DFT results

Calculations on a substrate-free Hf₀.₅Zr₀.₅O₂ film with a thickness of 12 cation layers, cut parallel to the (011) plane of the polar Pca21 crystal (P_s along c, interleaved Hf and Zr atomic layers, each surface carrying 3 H₂O and the positive one donating 1 H⁺ to the negative one, counts per 37 Å² cell) with r2SCAN+rVV10 (remark: not checked against measurements) yield a mean M–(μ_1-H₂O) distance on the P+ side of 2.16 Å and a mean q_Bader of H₂O bound to 1 cation (P+ surface) of 0.01 e.